Calculated properties

crystal, space group, system, theory, result
(11-20)-oriented TaNbN₂ surface, "P-6m2, no. 187", 8.8 Å film, r²SCAN, vacuum work function 4.4 eV
YPaO₄, "I4₁/amd, no. 141", -, SevenNet-0 (machine-learned potential), formation energy per atom -3.7 eV/atom
(0001)-oriented beta-Si₃N₄ surface, -, 7.3 Å film, PBE, average nearest-neighbour interatomic distance 1.686 Å; extent of the slab's atomic coordinates along the surface normal 6.418 Å; min. internuclear distance 1.611 Å
InGaAsSb, "R3m, no. 160", "substitutional lead impurity at the indium site, 1 in 7", PET-MAD-S 1.6 (machine-learned potential), substitution energy 0.9 eV